Compound	System	Functional	Remark	E_des(etch product) [eV]
α-AlF3(01-12) decorated with a single added AlF3 unit	reaction Al(PMe3)* + 3 F* → AlF3(PMe3)(g) at the added Al atom (originally bonded to 5 F), 1.92 nm² cell	HSE06-D3(BJ)//r2SCAN+rVV10	not checked against measurements; a state may be metastable	2.51
NiCl2(10-14) facet	reaction Ni(CNCH3)2* + 2 Cl* → Ni vacancy + NiCl2(CNCH3)2(g) at a top Ni atom (originally bonded to 5 Cl), 1.44 nm² cell	ωB97M-V//r2SCAN+rVV10	not checked against measurements; another spin state is close in energy	2.94
fluorinated (0001)-oriented alpha-phase Al2O3, fluorine areal density 15.3×10¹⁴ cm⁻²	reaction Al(CF3COO)* + 2 F* → Al vacancy + AlF2(CF3COO)(g) at a top Al atom (originally bonded to 3 O and 3 F), 1.37 nm² cell	HSE06-D3(BJ)//r2SCAN+rVV10	not checked against measurements	3.57
fluorinated wz-ZnO(10-10), 11.9 F nm⁻²	reaction ZnH2* → Zn vacancy + ZnH2(g) at a top Zn atom (originally bonded to 4 F and 1 O), 1.34 nm² cell	r2SCAN+rVV10	not checked against measurements; a state may be metastable; the surface is metastable, as it has a lower form	2.02